[TASK] Li3PSSe3 (space group Cm): mean electron effective mass = 1.20 electron masses